DFT results

ωB97M-V//ωB97X-D3(BJ) gives gaseous InMe2(CF3) (name: dimethyl(trifluoromethyl)indium) (remark: not checked against measurements) a vertical ionization potential of 9.83 eV, an adiabatic ionization energy of 8.53 eV, a VEA of 0.07 eV, an electron affinity E(optimized neutral) − E(optimized anion) of 0.93 eV and a vertical photodetachment energy of the anion of 1.80 eV. ωB97M-V//ωB97X-D3(BJ) predicts that gaseous SeHMe (name: hydrido(methyl)selenium) has a vertical ionization potential of 8.93 eV. PBE0-D3(BJ)//ωB97X-D3(BJ) gives gaseous AsCl2Br (name: bromodichloroarsine) a vertical ionization potential of 10.34 eV. ωB97M-V//ωB97X-D3(BJ) gives gaseous SiCl(NMe2)3 (name: chlorotris(dimethylamino)silane) (remark: not checked against measurements) a vertical ionization potential of 8.33 eV and an adiabatic ionization energy of 7.64 eV. B2GP-PLYP-D3(BJ)//ωB97X-D3(BJ) predicts that gaseous GaCl (name: gallium monochloride) has a vertical ionization potential of 9.93 eV. B2GP-PLYP-D3(BJ)//ωB97X-D3(BJ) predicts that gaseous Zr(MeCp)Me (name: methyl(methylcyclopentadienyl)zirconium) (remark: not checked against measurements) has a vertical ionization potential of 5.83 eV, an adiabatic ionization energy of 5.64 eV and a VEA of 0.30 eV. ωB97M-V//ωB97X-D3(BJ) gives gaseous CHCl3 (name: trichloromethane) a vertical ionization potential of 11.40 eV. B2GP-PLYP-D3(BJ)//ωB97X-D3(BJ) gives gaseous VI4 (name: vanadium tetraiodide) (remark: not checked against measurements; the double hybrid and the other functionals disagree) a vertical ionization potential of 6.56 eV and an adiabatic ionization energy of 6.77 eV. r2SCAN-D4//ωB97X-D3(BJ) gives gaseous CoMe(CO)2 (name: dicarbonyl(methyl)cobalt) (remark: not checked against measurements) a vertical ionization potential of 8.35 eV, a VEA of 1.19 eV, an electron affinity E(optimized neutral) − E(optimized anion) of 1.70 eV and a vertical photodetachment energy of the anion of 1.77 eV. PBE0-D3(BJ)//ωB97X-D3(BJ) gives gaseous AlH(NMe2)2 (name: bis(dimethylamido)hydridoaluminium) a vertical ionization potential of 7.59 eV. CCSD(T)//ωB97X-D3(BJ) gives gaseous InMe(SH) (name: methyl(sulfanyl)indium) (remark: not checked against measurements) a vertical ionization potential of 7.44 eV, an adiabatic ionization energy of 6.55 eV, a VEA of 1.49 eV, an electron affinity E(optimized neutral) − E(optimized anion) of 1.97 eV and a vertical photodetachment energy of the anion of 2.21 eV. PBE0-D3(BJ)//ωB97X-D3(BJ) predicts that gaseous InH2(iPr) (name: dihydrido(isopropyl)indium) (remark: not checked against measurements) has a vertical ionization potential of 8.66 eV, an adiabatic ionization energy of 7.64 eV, a VEA of 0.26 eV, an electron affinity E(optimized neutral) − E(optimized anion) of 0.54 eV and a vertical photodetachment energy of the anion of 1.17 eV. B2GP-PLYP-D3(BJ)//ωB97X-D3(BJ) predicts that gaseous TiCpH2 (name: (cyclopentadienyl)dihydridotitanium) (remark: not checked against measurements) has a vertical ionization potential of 7.36 eV, an IE_ad (rearranged cation structure) of 6.34 eV, a VEA of 0.53 eV, an electron affinity E(optimized neutral) − E(optimized anion) of 0.81 eV and a vertical photodetachment energy of the anion of 0.97 eV. CCSD(T)//ωB97X-D3(BJ) predicts that gaseous IrH(CO)2 (name: dicarbonylhydridoiridium) (remark: not checked against measurements) has a vertical ionization potential of 8.60 eV, an adiabatic ionization energy of 8.19 eV, a VEA of 1.25 eV, an electron affinity E(optimized neutral) − E(optimized anion) of 1.68 eV and a vertical photodetachment energy of the anion of 2.18 eV. ωB97M-V//ωB97X-D3(BJ) predicts that gaseous HfCp2H2 (name: bis(cyclopentadienyl)dihydridohafnium) (remark: not checked against measurements) has a vertical ionization potential of 8.96 eV, an IE_ad (rearranged cation structure) of 6.88 eV, an electron affinity E(optimized neutral) − E(optimized anion) of 0.20 eV and a vertical photodetachment energy of the anion of 0.30 eV. CCSD(T)//ωB97X-D3(BJ) predicts that gaseous BH(NH3) (name: amminehydridoboron) (remark: not checked against measurements; a ground state's spin is unsure; spin-contaminated) has a vertical ionization potential of 6.54 eV and an adiabatic ionization energy of 6.19 eV. PBE0-D3(BJ)//ωB97X-D3(BJ) predicts that gaseous AlH(SH) (name: hydrido(sulfanyl)aluminium) (remark: not checked against measurements) has a vertical ionization potential of 8.04 eV, an adiabatic ionization energy of 7.24 eV, a VEA of 1.02 eV, an electron affinity E(optimized neutral) − E(optimized anion) of 1.43 eV and a vertical photodetachment energy of the anion of 1.73 eV. ωB97M-V//ωB97X-D3(BJ) gives gaseous GeMe3Br (name: bromotrimethylgermane) (remark: not checked against measurements) a vertical ionization potential of 9.79 eV and an adiabatic ionization energy of 9.46 eV. CCSD(T)//ωB97X-D3(BJ) predicts that gaseous SiMe3(OEt) (name: ethoxytrimethylsilane) (remark: not checked against measurements) has a vertical ionization potential of 9.92 eV and an adiabatic ionization energy of 9.24 eV. ωB97M-V//ωB97X-D3(BJ) gives gaseous BiMe (name: methylbismuth) (remark: not checked against measurements) a vertical ionization potential of 7.45 eV, a VEA of 0.99 eV, an electron affinity E(optimized neutral) − E(optimized anion) of 1.07 eV and a vertical photodetachment energy of the anion of 1.05 eV. ωB97M-V//ωB97X-D3(BJ) gives gaseous SbH2(vinyl) (name: dihydrido(vinyl)antimony) (remark: not checked against measurements) a vertical ionization potential of 9.29 eV and an IE_ad (rearranged cation structure) of 7.48 eV. B2GP-PLYP-D3(BJ)//ωB97X-D3(BJ) gives gaseous GaH(OtBu) (name: (tert-butoxo)hydridogallium) (remark: not checked against measurements) a vertical ionization potential of 7.68 eV, an adiabatic ionization energy of 6.67 eV, a VEA of 0.93 eV, an electron affinity E(optimized neutral) − E(optimized anion) of 1.44 eV and a vertical photodetachment energy of the anion of 1.92 eV. CCSD(T)//ωB97X-D3(BJ) gives gaseous SnMe2(vinyl) (name: dimethyl(vinyl)tin) (remark: not checked against measurements) a vertical ionization potential of 7.16 eV, an adiabatic ionization energy of 6.31 eV, a VEA of 1.09 eV, an electron affinity E(optimized neutral) − E(optimized anion) of 1.76 eV and a vertical photodetachment energy of the anion of 2.24 eV. r2SCAN-D4//ωB97X-D3(BJ) predicts that gaseous Ta(OMe)5 (name: pentamethoxotantalum) (remark: not checked against measurements) has a vertical ionization potential of 8.74 eV and an adiabatic ionization energy of 8.05 eV.